Cl8 Hg2 Pd1 Rb2 [C2/m], neutral mercury on the rubidium site, supercell of 26 atoms by optB88-vdW (remark: doubtful: the moment doesn't fit the electron count, so bands are partly filled on this k-mesh) → net spin magnetization integrated over the cell 0.515 μ_B, maximum site-projected spin moment 0.265 μ_B